HfZrMo2N4 (space group P-6m2), +2% biaxial strain in the (0001) plane / DFT (r2SCAN) (remark: doubtful: the average over energy may be far from the value at the Fermi level itself, and can even change the other way) / density of states within about 0.4 eV of the Fermi level: 0.278 states/eV per atom